Calculated properties

ordered Hf₀.₅Zr₀.₅SSe (P3̄m1, #164) (ε_[11̄00] = +3%, uniaxial) was studied in PBE+D3(BJ), where its frequency of the lowest Γ-point optical mode (negative values denote imaginary frequencies) equals 27.84 1/cm.
Within SevenNet-0 (machine-learned potential), Y6ScAlN8 (C2/m) (-2% uniaxial strain along [001]) is found to have an E_strain of 3.428 meV atom⁻¹ and a longitudinal stress in uniaxial tension (+) or compression (−) of -4.071 GPa.
Within AM05, In4Sb3P (P-43m) is found to have a frequency of the lowest Γ-point optical mode (negative values denote imaginary frequencies) of 45.13 1/cm.
Within PET-OMAD-S (machine-learned potential), ordered Ge₀.₉Si₀.₁ (R3m, #160) ((0001) in-plane biaxial strain of -3.6%) is found to have an E_strain of 29.39 meV atom⁻¹ and a mean in-plane stress (negative in compression) of -6.051 GPa.
Within PBE+D3(BJ), TaNbMo2S8 (Imm2) (+2% biaxial strain in the (010) plane, other dimensions held) (remark: doubtful) is found to have a density of states within about 0.4 eV of the Fermi energy of 0.349 states/eV per atom.
Within DFT-PBE, 2H-Ag is found to have a frequency of the lowest Γ-point optical mode (negative values denote imaginary frequencies) of 65.84 1/cm.
Within PBE+rVV10L, ZrSe₂ (P3̄m1, #164) (ε_[112̄0] = -4.5%, uniaxial) is found to have an atomic volume of 25 Å³/atom.
BaCaNb2O6 (P4/mmm) (-4.5% biaxial strain in the (001) plane, other dimensions held) was studied in r2SCAN+rVV10 (remark: doubtful), where its density of states within about 0.2 eV of the Fermi energy equals 0.226 states/eV per atom.
KScTi₂O₆ (Fm3̄m, #225) was studied in DFT-r2SCAN, where its density ρ equals 4.040 g/cm3, its mean nearest-neighbour distance equals 2.080 angstrom, its unit-cell edge length a equals 7.683 angstrom and its ⟨d⟩ from the Sc site to its 12 NNs equals 2.716 angstrom.
NaYC₂O₆ (C2, #5) (ε_[100] = -0.8%, uniaxial) was studied in HSE06@PBE, where its calculated minimum direct band gap equals 6.832 eV.
ordered Zr₁.₅Hf₁.₅N₄ (Imm2, #44) was studied in DFT-PBE, where its frequency of the lowest Γ-point optical mode (negative values denote imaginary frequencies) equals 63.44 1/cm.
Pd₃Au₃Sn₂ (Pmm2, #25) (at 4 GPa) was studied in DFT-PBEsol, where its density of states within about 0.2 eV of the Fermi energy equals 0.386 states/eV per atom.
Within DFT-PBE, CsLaSn₂O₆ (I4̄2m, #121) is found to have an atomic volume of 15 Å³/atom.
Within DFT-PBE, a sheet of CoSb2Te4 (+1.5% biaxial strain in its plane) is found to have a WF of 4.2 eV.
ordered Cd₀.₅Hg₀.₅BeTe₂ (P3m1, #156) was studied in LAK, where its electron effective mass m* equals 0.13 m0.
Ga₇P₅As₂ (R3m, #160) was studied in DFT-HSE06, where its calculated electronic band gap equals 1.9 eV.
Within DFT-PBEsol, Li₃Cu₃PAs (P3m1, #156) (ε_[11̄00] = +1%, uniaxial) is found to have a mean transverse normal strain of -0.364 %.
Within PET-OMat-S (machine-learned potential), Ga₂AlN₃ (Imm2, #44) (ε_[010] = -1%, uniaxial) is found to have an atomic volume of 11 Å³/atom.
Within DFT-PBE, CaPbSn2O6 (Amm2) (at 2 GPa) is found to have an atomic volume of 13 Å³/atom.
BiNbSe4 (P-4m2) was studied in DFT-PBEsol, where its atomic volume equals 25 Å³/atom.
Within PBE+D3(BJ), ordered Mg₀.₂₅Hg₀.₇₅S₀.₅Te₀.₅ (P3m1, #156) is found to have a heat of formation of -0.5 eV per atom.
Within PBE+D3(BJ)-ATM+SOC, HfZrNbN₃ (P3m1, #156) is found to have a density of states within about 0.4 eV of the Fermi energy of 0.375 states/eV per atom.
Within GFN1-xTB (tight binding), ordered GaP₀.₄As₀.₄Sb₀.₂ (Imm2, #44) is found to have a frequency of the lowest Γ-point optical mode (negative values denote imaginary frequencies) of 31.81 1/cm.
Within DFT-PBEsol, Pb3Ge3WO12 (R3) (+2% biaxial strain in the (0001) plane) (remark: doubtful) is found to have an electron effective mass m* of 2.12 m0.